Compound  Space group  System  Theory  Remark  Mean outward shift of the defect site's first shell of neighbours [Å]  Largest shift of a host atom [Å]
Sr<sub>2</sub>CrNbO<sub>6</sub>  C2/m  neutral missing O atom (5-fold site), 30-atom cell  r2SCAN  not the ground state  -0.059  0.145
Fe2GaAl  P4/mmm  neutral Al vacancy, 32-atom cell  PBEsol  -  -0.208  0.209
NbW<sub>2</sub>MoSe<sub>8</sub>  Cm  neutral missing W atom (site 1 of 2), 24-atom cell  r2SCAN+D3(BJ)  -  0.080  0.523
YRu6P4  P-6m2  neutral P vacancy (9-fold site), 33-atom cell  r2SCAN  -  -0.091  0.255